Cs₂SnGeF₂Br₄ in No. 6 | PET-MAD-S 1.6+D3(BJ) (machine-learned potential) | volume: 30 Å³/atom
intermetallic LaNi₂Ga in No. 166, keeping the LaNi₂Si lattice | rSCAN | mean Fermi velocity: 4.334 10⁵ m/s
magnesium beryllium zinc selenide (MgBeZnSe₃) in No. 156, +2.4% shear deformation between [11̄00] and [0001] | r2SCAN meta-GGA | theoretical smallest direct gap: 2.736 eV
intermetallic Ag₃CuAu₂Sn₂ in No. 38 | HSEsol | density of states within about 0.2 eV of the Fermi level: 0.225 states/eV per atom